DFT-r2SCAN gives an O atom (of a hydroxyl; neighbours Zn at 2.12 Å (which has 4 O), In at 2.21 Å (6 O), In at 2.27 Å (4 O); H at 0.969 Å; 0.97 Å from the defect) at an O vacancy holding two H (charge +2; as one H on metal and a hydroxyl; the missing O was bonded to 1 In and 3 Zn; nearest metals In at 1.9 Å, Zn at 2.2 Å, Zn at 2.2 Å, Zn at 2.3 Å and In at 3.3 Å) in indium zinc oxide (amorphous, 1 In per 3 Zn) (remark: such values missed their lab check; a learned potential made the glass) a ¹⁷O quadrupole coupling constant (C_Q) of -6.29 MHz and an electric-field-gradient (EFG) asymmetry η of 0.08.

DFT-r2SCAN predicts that an O atom (bonded to 2 Ga and 1 Zn; 3.99 Å from the defect) at interstitial H (charge -1; as H on metal; nearest metals Zn at 1.6 Å, Ga at 1.8 Å, Ga at 2.9 Å, Zn at 3.1 Å and Zn at 3.2 Å) in amorphous Ga-Zn oxide (Ga:Zn = 2:1) (remark: such values missed their lab check; a learned potential made the glass; usually not the lowest form at this charge) has a ¹⁷O quadrupole coupling constant (C_Q) of -5.04 MHz and an electric-field-gradient (EFG) asymmetry η of 0.81.

r2SCAN with semicore states gives an O atom (bonded to 2 In and 1 Ga at 1.83 to 2.16 Å) in amorphous multicomponent oxide with In, Ga and Zn cations in a mole ratio of 1:1:2 (quenched structure 8, no defects) (remark: such values missed their lab check; a learned potential made the glass) a ¹⁷O quadrupole coupling constant (C_Q) of 4.78 MHz.

r2SCAN with semicore states gives an O atom (bonded to 3 In and 1 Ga at 1.92 to 2.24 Å) in indium gallium oxide (amorphous, 2 In per 1 Ga) (quenched structure 3, no defects) (remark: such values missed their lab check; a learned potential made the glass) a ¹⁷O quadrupole coupling constant (C_Q) of 2.01 MHz.